Y₂Mg₅Ga₂ (Amm2, orthorhombic) | DFT-r2SCAN | mean atomic volume 23 Å³/atom
KLiWCl₆ (Pmmm, orthorhombic) | r²SCAN+rVV10 | mean atomic volume 27 Å³/atom
Mn2RuAl2 (I4/mmm) | DFT-r2SCAN | mean atomic volume 14 Å³/atom
LaMgPd (P-62m) | DFT-r2SCAN | mean atomic volume 24 Å³/atom
Ba2PdMoO6 (Fm-3m) | r²SCAN+U | mean atomic volume 14 Å³/atom
ThTiO₄ (I4₁/a, tetragonal) | DFT-r2SCAN | mean atomic volume 13 Å³/atom
Cs₅V₂As₄ (I222, orthorhombic) | r²SCAN+rVV10 | mean atomic volume 38 Å³/atom
VWOs (P3̄m1, trigonal) | DFT-r2SCAN | mean atomic volume 14 Å³/atom
TlCuMn2Te4 (Imm2) | r²SCAN+rVV10 | mean atomic volume 26 Å³/atom
BaNiC₂ (Amm2, orthorhombic) | r²SCAN+rVV10 | mean atomic volume 16 Å³/atom
Sr₂Zn₂O(BO₃)₂ (P3̄, trigonal) | r²SCAN+rVV10 | mean atomic volume 13 Å³/atom
Pt₂CuAl (I4/mmm, tetragonal) | DFT-r2SCAN | mean atomic volume 14 Å³/atom
LiSrBi (Pnma, orthorhombic) | DFT-HSE06 | mean atomic volume 29 Å³/atom
K₂PdH₄ (P4/mmm, tetragonal) | r²SCANh | mean atomic volume 18 Å³/atom
Cs₂CdI₂Cl₄ (P4/mmm, tetragonal) | r²SCAN+rVV10 | mean atomic volume 41 Å³/atom
I2O5 (P-1) | r²SCAN+D3 | mean atomic volume 15 Å³/atom
Ca2La3Sb3As (P63/mcm) | DFT-r2SCAN | mean atomic volume 31 Å³/atom
Na₇Mn₂Cl₈F₃ (R3̄m, rhombohedral) | DFT-r2SCAN | mean atomic volume 20 Å³/atom
Rb₂Mn₈Se₉ (C2/m, monoclinic) | DFT-PBE | mean atomic volume 31 Å³/atom
RbTlCl₄ (I4₁/a, tetragonal) | r²SCAN+rVV10 | mean atomic volume 32 Å³/atom
NbSe₂Cl₂ (P1̄, triclinic) | r²SCAN+rVV10 | mean atomic volume 24 Å³/atom
ZrTiAsO (P4/nmm, tetragonal) | DFT-r2SCAN | mean atomic volume 15 Å³/atom
NaBiCu2F8 (I422) | DFT-r2SCAN | mean atomic volume 13 Å³/atom
LiS₄ (C2, monoclinic) | DFT-r2SCAN | mean atomic volume 26 Å³/atom